DFT results

HSE06 + spin-orbit coupling gives BaPtSi in P213 an intrinsic carrier concentration at 300 K of 9.8e+20 per cm³, an intrinsic carrier concentration at 600 K of 1e+21 per cm³ and an intrinsic carrier concentration at 900 K of 1e+21 per cm³.